Calculated properties

wurtzite CdS (P63mc), Au atom occupying a Cd lattice site, 1 in 18
functional: PBE+D3
remark: doubtful: the moment doesn't fit the electron count, so bands are partly filled on this k-mesh
net spin magnetization integrated over the cell: 0.784 μB
largest single-site spin moment (m_max): 0.203 μB

ordered AgBr0.5I0.5 (R3m), S atom occupying a Br lattice site, 1 in 7
functional: LDA
remark: doubtful
net spin magnetization integrated over the cell: 0.000 μB
largest single-site spin moment (m_max): 0.000 μB

WO3 (P4/mmm), neutral W vacancy defect, under -1% of biaxial strain in the (001) plane, 32-atom cell
functional: PBEsol
remark: doubtful: the moment doesn't fit the electron count, so bands are partly filled on this k-mesh
net spin magnetization integrated over the cell: 5.781 μB
largest single-site spin moment (m_max): 0.974 μB

Na5ReO6 (C2/m), neutral Na vacancy defect (site 3 of 3), 36-atom cell
functional: PBEsol
net spin magnetization integrated over the cell: 0.998 μB
largest single-site spin moment (m_max): 0.163 μB

ordered GeS0.5Se0.5 (P21/m), Al atom occupying a Ge lattice site (next to 2 S and 1 Se), 1 in 16
functional: LDA
net spin magnetization integrated over the cell: 1 μB
largest single-site spin moment (m_max): 0.447 μB

cubic BaF2, neutral Ba vacancy defect, 24-atom cell
functional: PBE
remark: doubtful
net spin magnetization integrated over the cell: 2 μB

ordered Hf0.75Zr0.25O2 (P2/m), neutral Hf vacancy defect (site 2 of 2), 24-atom cell
functional: RPBE
net spin magnetization integrated over the cell: 3.983 μB
largest single-site spin moment (m_max): 0.584 μB

Na6MnTe4 (P63mc), Sb atom occupying a Te lattice site (7-fold site), 6.25% Sb
functional: PBEsol
net spin magnetization integrated over the cell: 19 μB
largest single-site spin moment (m_max): 3.988 μB

HfO2 (P-3m1), neutral native Hf interstitial, 27-atom cell
functional: PBE
remark: doubtful: the moment doesn't fit the electron count, so bands are partly filled on this k-mesh
net spin magnetization integrated over the cell: 1.193 μB
largest single-site spin moment (m_max): 0.093 μB

α-BeCl2 (Ibam), Te substituting for Cl, 25% Te
functional: rev-vdW-DF2
net spin magnetization integrated over the cell: 1 μB
largest single-site spin moment (m_max): 0.455 μB

rutile MgF2 (P42/mnm), neutral Mg vacancy, 24-atom cell
functional: r2SCAN
net spin magnetization integrated over the cell: 2 μB
largest single-site spin moment (m_max): 0.439 μB

YTiSi (P4/nmm), neutral Ti vacancy, 24-atom cell
functional: PBE
remark: doubtful
net spin magnetization integrated over the cell: 2.437 μB

ZrO2 (P42/nmc), Ta atom occupying a Zr lattice site, 25% Ta
functional: PBE
net spin magnetization integrated over the cell: 0.952 μB

ordered Ba0.5Sr0.5F2 (R-3m), Y atom occupying a Ba lattice site, 1 in 4
functional: PBE
remark: doubtful
net spin magnetization integrated over the cell: 0.111 μB
largest single-site spin moment (m_max): 0.003 μB

Mo2S3Te (P3m1), neutral Mo interstitial, 24-atom cell
functional: rev-vdW-DF2
remark: doubtful: the cells may differ in a second way, such as a distortion that only some of them made, so their differences needn't come from the stated change
net spin magnetization integrated over the cell: 0.223 μB
largest single-site spin moment (m_max): 0.087 μB

RbSn2AsBr2 (P-6m2), Se atom occupying a Br lattice site, 1 in 8
functional: LDA
remark: doubtful
net spin magnetization integrated over the cell: 0.001 μB
largest single-site spin moment (m_max): 0.000 μB

InGaAl2N4 (Pm), neutral Al vacancy (site 2 of 2), 32-atom cell
functional: r2SCAN
net spin magnetization integrated over the cell: 3 μB
largest single-site spin moment (m_max): 0.485 μB

PbFe2ZrO6 (R3), neutral Pb on the Fe site (site 2 of 2), 30-atom cell
functional: PBE
remark: not the ground state
net spin magnetization integrated over the cell: 23.71 μB
largest single-site spin moment (m_max): 3.625 μB

ordered Ge2.5Si0.5N4 (I-4), Ga atom occupying a Ge lattice site (site 2 of 2), 1 in 10
functional: PBEsol
net spin magnetization integrated over the cell: 0.999 μB
largest single-site spin moment (m_max): 0.085 μB

ZnN2H4Se (P21), neutral N on the Se site, 32-atom cell
functional: PBE+D3
net spin magnetization integrated over the cell: 1 μB
largest single-site spin moment (m_max): 0.288 μB

Bi2InSbS2Te4, Zr atom occupying a Bi lattice site (site 2 of 2) in a sheet, 1 in 4
functional: PBE
remark: doubtful: the moment doesn't fit the electron count, so bands are partly filled on this k-mesh
net spin magnetization integrated over the cell: 0.778 μB
largest single-site spin moment (m_max): 0.187 μB

Hf3Si3N8 (R3), C atom occupying a N lattice site (next to 3 Si), 12.5% C
functional: PBE
net spin magnetization integrated over the cell: 1 μB
largest single-site spin moment (m_max): 0.423 μB

SrLaGaO4 (I4mm), Zn atom occupying a Ga lattice site, 1 in 5
functional: PBEsol
net spin magnetization integrated over the cell: 0.972 μB
largest single-site spin moment (m_max): 0.144 μB

β-Si3N4, Ga atom occupying a Si lattice site, 1 in 12
functional: PW91
remark: doubtful
net spin magnetization integrated over the cell: 0.362 μB
largest single-site spin moment (m_max): 0.171 μB